First-principles data

Q: What does DFT (LDA) give for ordered ZnS0.75Se0.25 (space group Pm, no. 6)?
A: The directional harmonic mean hole mass ⟨1/mh*⟩⁻¹ is 0.351 mₑ.